{"compound": "otherwise H-covered Si(001)-2×1, calculated in a cell of four dimers", "system": "reaction Cl* + H* → HCl(g) (recombinative desorption) at neighbouring atoms of two dimers in one row (Si-Cl and Si-H), 1.18 nm² cell", "method": "HSE06-D3(BJ)//r2SCAN+rVV10 with a ωB97M-V cluster correction", "remark": "r2SCAN+rVV10 missed its lab check on barriers; a lower path may exist; the saddle may be that of another motion", "activation barrier [eV]": 3.19, "reverse barrier (from the adsorbed products) [eV]": 0.02}
{"compound": "Cl-covered α-cristobalite SiO2(101) (Cl coverage 4.9 nm⁻²)", "system": "reaction Mo(CO)6 → Mo(CO)5* + CO, 1.63 nm² cell", "method": "r2SCAN+rVV10", "remark": "this method missed its lab check on barriers", "activation barrier (from the adsorbed state) [eV]": 1.51, "transition-state energy (relative to the separated reactants) [eV]": 1.04}